Q: What does WC give for ScInAl₂O₆ (space group R3, No. 146)?
A: The theoretical band gap Eg is 3.48 eV.

Q: What does DFT-PBE give for the (101̄0) surface plane of MnSe (space group P6₃/mmc, No. 194) (9.8 Å thin film) (remark: not the ground state)?
A: The theoretical band gap Eg is 0.00 eV.
Experimentally, bulk MnSe (NaCl type, Fm-3m) has a band gap of 2.5 eV.